When Ga7 In1 S2 Se6 in #156 (pressure: 2 GPa) is calculated with HSE06+D3(BJ), the theoretical direct band gap is 1.799 eV.

When K2 Na2 O1 Se1 in #99 (-0.8% isotropic strain within the (100) plane) is calculated with HSE06, the theoretical direct band gap is 2.874 eV.